1. AgIn0.75Al0.25Te2 (space group I-42d), random alloy: r2SCAN+rVV10 formation energy -0.34 eV per atom
2. Hg₂AgBS₄ (space group Pmn2₁, No. 31), S-on-Hg antisite defect (S_Hg), optimal growth conditions for forming the defect: r2SCAN with HSE06 band edges (remark: further charges may be stable) formation energy with Fermi level in mid gap 1.43 eV
3. NaBr·2H2O (space group P21/c), (010) surface, ending in H (out of HO) over O (out of HO) and H, from the bulk band edges: HSE electron affinity 1.02 eV
4. zinc-blende GaAs, Sn–As defect pair (Sn_Ga–As_Ga): r²SCAN lowest energy found relative to the nearest pair (charge +3, 5.67 Å apart) -0.13 eV